Simulation summary

compound & symmetry & case & functional & remark & surface energy [J m-2] \\
\hline
(100) orthorhombic AlBP2 surface & Pmn21 & thickness t = 5.2 Å & HISS & doubtful: it includes the strain energy of another functional's geometry & 0.96 \\
(010) orthorhombic Zn4Ca3 surface & Immm & thickness t = 6.6 Å & DFT-PBEsol & - & 0.88 \\
(110) cubic CaBa2SeO6 surface & Fm-3m & thickness t = 5.8 Å & SevenNet-l3i5 (machine-learned potential) & - & 1.03 \\
(100) orthorhombic Zn3Cd2S4Se surface & Imm2 & thickness t = 7.9 Å & HISS & doubtful: it includes the strain energy of another functional's geometry & 0.44 \\
(001) orthorhombic Ca2BN2F surface & Pnma & thickness t = 5.0 Å & DFT-PBEsol & - & 1.20 \\
Ti3Co5Al2 & P4/mmm & (110) surface, 4.1 Å film & PET-OMat-S (machine-learned potential) & - & 1.86 \\
(110) tetragonal Zn4Ag3Rh surface & P4/mmm & thickness t = 6.5 Å & r2SCAN+D3(BJ)-ATM & doubtful: it includes the strain energy of another functional's geometry & 1.38 \\
InAlTe3 & P21/c & (010) surface, 16.2 Å film & r2SCAN+rVV10 & - & 0.30 \\
(100) tetragonal NiCs2Br5 surface & I4mm & thickness t = 11.3 Å & DFT-HSE06 & doubtful: it includes the strain energy of another functional's geometry & 0.10 \\
(010) monoclinic CrAgSrTe3 surface & P21/m & thickness t = 8.4 Å & DFT-r2SCAN & - & 0.52 \\
(100) tetragonal Pd3Pt4Sb surface & I4/mmm & thickness t = 7.9 Å & DFT-r2SCAN & - & 1.60 \\
(100) orthorhombic AuFrSe surface & Cmcm & thickness t = 7.3 Å & PET-MAD-S 1.6 (machine-learned potential) & - & 0.18 \\
(110) δ-lithium aluminium oxide surface & - & thickness t = 8.2 Å & DFT (LDA) & doubtful: it includes the strain energy of another functional's geometry & 2.27 \\
(110) tetragonal PtRh5 surface & P4/mmm & thickness t = 5.7 Å & DFT-PBEsol & - & 2.63 \\
In4P3As & P3m1 & (11-20) surface, 6.3 Å film & DFT-HSE06 & - & 0.61 \\
(10-10) trigonal Pt2RhMg3 surface & P-3m1 & thickness t = 7.6 Å & optPBE-vdW & doubtful: it includes the strain energy of another functional's geometry & 1.76 \\
(110) tetragonal Al3Ni2Rh surface & P4/mmm & thickness t = 12.3 Å & MACE-MPA-0 (machine-learned potential) & - & 1.58 \\
(101) tetragonal CoCr2B2 surface & P4/mbm & thickness t = 7.8 Å & DFT-HSE06 & doubtful: it includes the strain energy of another functional's geometry & 3.20 \\
(100) trirutile WCr2O6 surface & - & thickness t = 9.1 Å & BEEF-vdW & not the ground state; doubtful: it includes the strain energy of another functional's geometry & 1.19 \\
(001) tetragonal CuPd2 surface & I4/mmm & thickness t = 11.0 Å & DFT-HSE06 & doubtful: it includes the strain energy of another functional's geometry & 1.50 \\
Cu5In & P-62m & (10-10) surface, 7.9 Å film & DFT-PBEsol & - & 1.70 \\
(100) tetragonal Zn4LaMg2 surface & I4/mmm & thickness t = 6.9 Å & BEEF-vdW & doubtful: it includes the strain energy of another functional's geometry & 1.00 \\
(10-10) rhombohedral Sc2AsTe surface & R-3m & thickness t = 11.3 Å & DFT-r2SCAN & - & 1.34 \\
(11-20) rhombohedral ErCsS2 surface & R-3m & thickness t = 4.0 Å & DFT-PBEsol & doubtful: the run may have ended in a false, metastable or unconverged electronic or spin state & 0.43 \\